Compound, Symmetry, Case, Functional, Remark, Result
Y2ScGaC, #123, -, PBEsol, -, density of states within about 0.4 eV of the Fermi level 0.409 states/eV per atom
TiFe2Al, #123, -, r2SCAN, -, density of states within about 0.4 eV of the Fermi level 0.890 states/eV per atom; spin polarisation near the Fermi level -63.12 %; largest spin moment on one atom 0.527 μB
RhSiS, P21/c, -, PBEsol, -, density of states within about 0.4 eV of the Fermi level 0.178 states/eV per atom
PbGe3C, #44, -, PBEsol, doubtful, density of states within about 0.4 eV of the Fermi level 0.258 states/eV per atom
BaPtGaGe2, #107, -, r2SCAN, -, density of states within about 0.4 eV of the Fermi level 0.324 states/eV per atom
Ti4GeBCP, #156, 1:1 superlattice, r2SCAN, -, density of states within about 0.4 eV of the Fermi level 0.444 states/eV per atom
TiMnCo4Sn2, #123, 1:1 superlattice, WC, -, density of states within about 0.4 eV of the Fermi level 0.523 states/eV per atom; spin polarisation near the Fermi level 24.27 %; largest spin moment on one atom 3.156 μB
AuIn4Sb, #166, -, LDA, -, density of states within about 0.4 eV of the Fermi level 0.429 states/eV per atom
Hf2AuIn, #139, -, TPSS, -, density of states within about 0.4 eV of the Fermi level 0.851 states/eV per atom
Ti4Ag, #139, -, r2SCAN, -, density of states within about 0.4 eV of the Fermi level 1.109 states/eV per atom
Ta3Ru, Cmcm, -, WC, -, density of states within about 0.4 eV of the Fermi level 0.583 states/eV per atom
TaAu4Ag, #123, -, WC, -, density of states within about 0.4 eV of the Fermi level 0.442 states/eV per atom